First-principles data

BaIr4Si4 (I4/m), (001) surface, 8.2 Å film / DFT (r2SCAN) / work function 4.4 eV
orthorhombic UAu2Al2 (110) surface (Cmme, orthorhombic), t_film = 4.3 Å / DFT (r2SCAN) (remark: not the ground state; doubtful: this method may have relaxed the cell to another structure than the given one) / work function 3.9 eV
rhombohedral Fe (0001) surface (R-3m, rhombohedral), t_film = 3.9 Å / AM05 / work function 4.9 eV; vs measured: Fe (bcc, Im-3m): work function = 4.7 eV (photoelectric)
Cu2CrS4, neutral Cu antisite on the S site in a sheet, calculated in a cell of 28 atoms / vdW-DF2 (remark: doubtful) / work function 5.2 eV